Simulation summary

[HSE] Fr2CuF6 (Fm-3m), Cl substituting for F, 1 in 24: total magnetic moment per cell = 4 μB, largest on-site spin moment = 0.688 μB